| crystal | symmetry | system | functional | result |
|---|---|---|---|---|
| monoclinic CuF2 | - | (010) slab, 11.6 Å film | DFT (PBEsol) | nearest-neighbor distance averaged over all atoms 1.900 Å; vertical distance between the film's topmost and bottommost nuclei 11.31 Å; closest atom–atom distance 1.874 Å |
| PtBiTe | P213 | (001) surface, 13.5 Å film | DFT (PBE) | nearest-neighbor distance averaged over all atoms 2.749 Å; vertical distance between the film's topmost and bottommost nuclei 11.90 Å; closest atom–atom distance 2.705 Å |
| potassium iodide (KI) | - | thin (001)-oriented layer, about 11 Å thick, with Rb for the outermost K | DFT (PBE) | nearest-neighbor distance averaged over all atoms 3.594 Å; thickness t measured between outermost atomic centres 7.363 Å; shortest interatomic distance between a substituted site and the remainder of the film 3.594 Å |
| rhombohedral GaAlNAs | R3m | (11-20) slab, 7.1 Å film | DFT (PBE) | nearest-neighbor distance averaged over all atoms 2.039 Å; vertical distance between the film's topmost and bottommost nuclei 6.713 Å; closest atom–atom distance 1.854 Å |
| tetragonal lead tin selenide (PbSn4Se5) | I4/mmm | (110) slab, 6.0 Å film | DFT (r2SCAN) | nearest-neighbor distance averaged over all atoms 2.729 Å; vertical distance between the film's topmost and bottommost nuclei 2.858 Å; closest atom–atom distance 2.706 Å |
| graphite (C) | P63/mmc | 2D slab, 4 layers | rev-vdW-DF2 | nearest-neighbor distance averaged over all atoms 1.425 Å; thickness t measured between outermost atomic centres 9.993 Å; mean spacing of neighbouring layers 3.331 Å |
| NaBa3N | P63/mmc | (11-20) surface, 16.7 Å film | DFT (PBEsol) | nearest-neighbor distance averaged over all atoms 2.982 Å; vertical distance between the film's topmost and bottommost nuclei 16.15 Å; closest atom–atom distance 2.647 Å |
| trigonal strontium manganese phosphide (SrMn2P2) | P-3m1 | (11-20) slab, 7.5 Å film | DFT (PBEsol) | nearest-neighbor distance averaged over all atoms 2.380 Å; vertical distance between the film's topmost and bottommost nuclei 6.048 Å; closest atom–atom distance 2.233 Å |
| NbW3Te4Se4 | - | 2D slab | DFT (r2SCAN) | nearest-neighbor distance averaged over all atoms 2.609 Å; thickness t measured between outermost atomic centres 3.809 Å; lattice parameter a 6.943 Å; b lattice parameter 11.98 Å; average nearest-neighbor distance around Te (CN = 3) 2.748 Å |
| anatase TiO2 | - | (110) slab, 5.3 Å film | DFT (PBEsol) | nearest-neighbor distance averaged over all atoms 1.813 Å; vertical distance between the film's topmost and bottommost nuclei 4.363 Å; closest atom–atom distance 1.786 Å |
| AlScGaN3 | I4mm | (110) surface, 4.3 Å film | DFT (PBEsol) | nearest-neighbor distance averaged over all atoms 2.031 Å; vertical distance between the film's topmost and bottommost nuclei 2.261 Å; closest atom–atom distance 1.984 Å |
| hexagonal titanium palladium germanide (TiPdGe) | P-62m | (10-10) slab, 3.8 Å film | DFT (PBE) | nearest-neighbor distance averaged over all atoms 2.574 Å; vertical distance between the film's topmost and bottommost nuclei 2.567 Å; closest atom–atom distance 2.531 Å |
| Li3Ga2 | R-3m | (10-11) surface, 10.9 Å film | DFT (PBEsol) | nearest-neighbor distance averaged over all atoms 2.663 Å; vertical distance between the film's topmost and bottommost nuclei 11.07 Å; closest atom–atom distance 2.629 Å |
| tetragonal Cd | I4/mmm | (101) slab, 13.9 Å film | DFT (r2SCAN) | nearest-neighbor distance averaged over all atoms 2.979 Å; vertical distance between the film's topmost and bottommost nuclei 12.15 Å; closest atom–atom distance 2.939 Å |
| Ru2P | Fm-3m | (111) surface, 6.3 Å film | DFT (r2SCAN) | nearest-neighbor distance averaged over all atoms 2.365 Å; vertical distance between the film's topmost and bottommost nuclei 4.625 Å; closest atom–atom distance 2.363 Å |
| hexagonal hafnium tungsten nitride (HfWN2) | P-6m2 | (11-20) slab, 4.4 Å film | DFT (PBE) | nearest-neighbor distance averaged over all atoms 2.049 Å; vertical distance between the film's topmost and bottommost nuclei 2.978 Å; closest atom–atom distance 2.012 Å |